ordered K0.25Li0.75HSe in P2 was studied in DFT (LDA), where its me* equals 0.35 mₑ. Within DFT-r2SCAN, Ta3N5 in Cmcm (+1% biaxial strain in the (100) plane) is found to have a me* of 0.45 mₑ. Within GFN1-xTB (tight binding), ZnCu7 in Fm-3m is found to have a polycrystalline longitudinal sound velocity of 3.272 km/s, a speed of sound (shear waves, polycrystal) of 1.315 km/s and a Debye temperature from elastic wave velocities of 182.4 K. ordered Hf0.5Zr0.5Se5 in Amm2 was studied in r2SCAN+D3(BJ), where its mean atomic volume equals 26 A^3/atom.